Simulation summary

Pd3Pt2In6 in P4/mmm, No. 123 | DFT-PBE | modulus of rigidity (G): 27.9 GPa | Young's modulus (Y): 77 GPa
KSb(PO4)2 in R-3 | DFT-r2SCAN | modulus of rigidity (G): 29.4 GPa | Young's modulus (Y): 66 GPa